When a C_Mg center in ordered Mg0.125Zn0.875Se (F-43m) (chemically ordered alloy) is calculated with r²SCAN with HSE06 band edges (remark: such peaks were too low in GaN), the vertical emission energy for radiative hole capture by the 0 state is 0.86 eV.